Computed values

When the aqueous reaction HCl + Ga(OH)2(NHGaCl2(H2O))(H2O) → Ga(OH)2(NH2)(H2O) + GaCl3(H2O) (undissociated molecules at 1 mol/L in pure water, no explicit solvent) is calculated with r²SCAN-D4/SMD//B3LYP-D4 (remark: checked against only a few measurements), the Gibbs energy of reaction at 25 °C is -56.6 kJ/mol.
When Ta at the coincidence interface of Ir(111) with Ta-terminated WC-type TaN(0001) (one solute atom per 1.02 nm², matched at 16:13 surface cells, rotated by 13.9°, TaN strained by 2.7% and 2.7%) is calculated with r2SCAN (remark: not checked against measurements; an idealized interface, with no sites tried inside the TaN; the host has moments that may be an artifact; the conductor would break within itself first), the free-surface segregation energy from a substitutional site in bulk Ir (negative if bound) (solute on the Ir fracture surface) is -0.25 eV.
We ran r²SCAN+rVV10 on a surface O atom (bonded to 5 Mg, and to Si of the adsorbate; 0.2 Å above the adsorbate-free surface's top heavy atom) beside intact adsorbed SiH2(NHtBu)2 on MgO(100) (clean surface) (surface concentration Γ = 0.71 nm⁻²) and found that its shortest bond length O-Mg is 2.20 Å, its longest bond length O-Mg is 2.29 Å and its bond length O-Si (to the adsorbate) is 1.72 Å.
We ran DD-PBE0 on HSE06 geometries on the point defect Ni_Zr in monoclinic ZrO2 in P2_1/c, monoclinic (charge -2, spin 1, about C1 symmetry, nucleus: Ni with 5 O at 1.98 to 2.27 Å, part of the defect and with the most spin) (remark: transition-metal guests' couplings missed their lab check; the orbital term is left out, and may be large) and found that its axial ⁶¹Ni hyperfine coupling b (A∥ = a + 2b) is 4.28 MHz.
When a surface Hf atom (bonded to 3 F and 4 O, and to O of the adsorbate; 2.7 Å below the adsorbate-free surface's top heavy atom) beside adsorbed atomic O on fluorinated monoclinic HfO2(-111), with 18.3 F per nm² (coverage 0.76 per nm²) is calculated with PBEsol ΔSCF on r²SCAN+rVV10 geometries (remark: its lab check passed, but had no case like this; the surface is metastable, as it has a lower form; its calibration, in a metal, may not carry over; a bond of the surface opens; less sure for a transition metal in a compound), the core-level Hf 4f7/2 binding energy (from the vacuum level of the adsorbate-free surface, calibrated to one measured line) is 24.06 eV.
When Si on C's site next to a vacancy of C in C in Fd-3m (charge 0, spin 1, about D3d symmetry, nucleus: Si with 6 C at 1.98 to 1.99 Å, part of the defect, 1.98 Å from the atom with the most spin) is calculated with r²SCAN on HSE06 geometries, the net spin on the atom (in its Voronoi cell) is 0.022 electrons.
When gaseous GeF(hmds) (name: (bis(trimethylsilyl)amido)fluorogermanium) is calculated with binary-encounter-Bethe (BEB) theory on G0W0 levels//ωB97X-D3(BJ) (remark: not checked against measurements), the electron-impact ionization rate coefficient (Maxwellian electrons, kT = 2 eV) is 7e-16 m³/s, the electron-impact ionization rate coefficient (Maxwellian electrons, kT = 3 eV) is 6.1e-15 m³/s, the electron-impact ionization rate coefficient (Maxwellian electrons, kT = 5 eV) is 4.2e-14 m³/s and the electron-impact ionization rate coefficient (Maxwellian electrons, kT = 10 eV) is 2.2e-13 m³/s.
We ran r²SCAN+rVV10 on a bilayer of H-WSeTe (Se-W-Te from the bottom) in AbA CaC stacking (site letters run upward through the stack, cations lowercase and anions uppercase) (remark: not checked against measurements) and found that its valence band maximum relative to the vacuum above (at K) is -4.081 eV, its share of the valence band maximum on layer 1 from the bottom is 99 %, its share of the valence band maximum on layer 2 from the bottom is 1 %, its conduction band minimum relative to the vacuum above (at K) is -3.300 eV, its share of the conduction band minimum on layer 1 from the bottom is 0.00 % and its share of the conduction band minimum on layer 2 from the bottom is 100 %.
We ran ωB97M-V/SMD//B3LYP-D4 with no outer waters on the monocation [Sn(C2HO4)(H2O)3]⁺ in water solution (roughly square pyramidal, singlet, ligand bound by 2 carboxyl O, protonated at carboxyl O; ligand, in any protonation state: oxalate) and found that its intrinsic atomic orbital charge on Sn is 1.22 e, its intrinsic atomic orbital charge on the oxalate ligand is -0.63 e, its mean intrinsic atomic orbital charge per water ligand is 0.14 e and its intrinsic atomic orbital charge on the most positive H is 0.447 e.
When the reaction OH* + tBuOH → OtBu* + H2O (surface group's replacement) on hydroxylated beta-Ga2O3 (010) surface with 5.8 terminal and 5.8 bridging OH groups per square nanometre (1.37 nm² surface cell) is calculated with r²SCAN+rVV10, the zero-point correction to the activation barrier (from the adsorbed state) is -0.09 eV, the zero-point correction to the transition-state energy (relative to the separated reactants) is -0.08 eV, the zero-point correction to the adsorption energy before reaction is 0.01 eV and the zero-point correction to the reaction energy (from the separated reactants to the separated products) is -0.11 eV.
We ran r2SCAN on the Mg_Ga-In_Ga associate in GaN (charge -1, Cs symmetry, atom: the defect's Mg, with 4 N as neighbours) and found that its on-site force constant (stiffest axis, with all other atoms held) is 14.9 eV/Å², its on-site force constant (middle axis, with all other atoms held) is 14.1 eV/Å² and its on-site force constant (softest axis, with all other atoms held) is 13.6 eV/Å².
When the band of the up-and-down vibration of H bonded to three Ru (one mode per cell) at the reacting site before the step Et* + H* → C2H6 (earlier: C2H6 dissociates at a bond to H) on uncovered (0001) face of ruthenium (cell area 1.0 nm²) is calculated with r²SCAN+rVV10 (remark: not checked against measurements), the infrared intensity (per cell, field normal to the surface) is 0.1 km/mol.